Simulation summary

- Mn₅LuTe₈ in P3m1, No. 156: r2SCAN+rVV10 formation energy -0.64 eV/atom
- FeCsF₃ in Imm2, No. 44: DFT (PBE) formation energy -2.29 eV/atom
- Bi₂PtSr₄ in I4̄2d, No. 122: DFT (PBE) formation energy -0.82 eV/atom
- AuBrF in Ibam: rev-vdW-DF2 formation energy -0.53 eV/atom
- Rb2FeVO5 in P21: HSE06 hybrid DFT formation energy -2.16 eV/atom
- SbB₃O₆ in C2, No. 5: r2SCAN+D4 formation energy -2.17 eV/atom
- AgNa₂SbI₆ in R3, No. 146: r2SCAN meta-GGA formation energy -0.78 eV/atom
- ThAl₂SrO₆ in P4/mmm, No. 123: r2SCAN meta-GGA formation energy -3.54 eV/atom
- YRbSe₂ in P6₃/mmc, No. 194: r2SCAN meta-GGA formation energy -2.00 eV/atom
- SnCo₂Li₂S₅ in C2, No. 5: r2SCAN meta-GGA formation energy -0.81 eV/atom
- Na₂GeO₂Te in Cc, No. 9: r2SCAN meta-GGA formation energy -1.45 eV/atom
- Fe₂Cd₂O₅ in Ima2, No. 46: r2SCAN+rVV10 formation energy -1.49 eV/atom
- WGdO₃N in Cc, No. 9: r2SCAN+rVV10 formation energy -2.56 eV/atom
- Ir₃Rh₂Si₃ in Pbam, No. 55, ISPIN = 1: DFT (PBE) formation energy -0.59 eV/atom
- Ba₄GeSiO₄ in Pmn2₁, No. 31: r2SCAN meta-GGA formation energy -2.44 eV/atom
- AlBeNiMn in F4̄3m, No. 216: r2SCAN meta-GGA formation energy -0.33 eV/atom
- low-temperature trivanadium pentoxide: HSE06 hybrid DFT formation energy -2.72 eV/atom [experiment: formation enthalpy -465 kcal/mol (298 K)]
- RuMnLiCl₆ in P312, No. 149: r2SCAN+U+rVV10 formation energy -1.30 eV/atom
- SnNaAs in P6₃mc, No. 186: r2SCAN meta-GGA formation energy -0.38 eV/atom
- (CH₄N₂)(C₂N₂S₄) in P1, No. 1: r2SCAN+D4 formation energy 0.13 eV/atom
- Bi₃O₃SF in Cmc2₁, No. 36: r2SCAN+rVV10 formation energy -1.43 eV/atom
- Ir₂NpSi₂ in I4/mmm, No. 139: r2SCAN meta-GGA formation energy -1.03 eV/atom
- VCo₂O₄ in I4₁/amd, No. 141: r2SCAN+U formation energy -1.75 eV/atom
- LiMoP2O7 in C2: r2SCAN+U formation energy -2.45 eV/atom
- ordered MnSe₀.₅S₀.₅ in Pmc2₁, No. 26: r2SCAN+rVV10 formation energy -1.00 eV/atom
- ZnCuKF₆ in R3̄, No. 148: r2SCAN meta-GGA formation energy -2.31 eV/atom
- Bi3Te2S in P-3m1: r2SCAN+rVV10 formation energy -0.23 eV/atom
- VCrO₃ in R3̄, No. 148: r2SCAN+rVV10 formation energy -2.59 eV/atom
- covellite copper(II) sulfide in P6₃/mmc, No. 194: DFT (PBE) formation energy -0.20 eV/atom [experiment: formation enthalpy -53.1 kJ/mol (298 K)]
- LaTaON2 in Imma: DFT (PBE) formation energy -1.92 eV/atom
- scheelite-type silver periodate: r2SCAN+rVV10 formation energy -0.18 eV/atom
- Ag₅SbTe₄ in Cmc2₁, No. 36: DFT (PBE) formation energy -0.05 eV/atom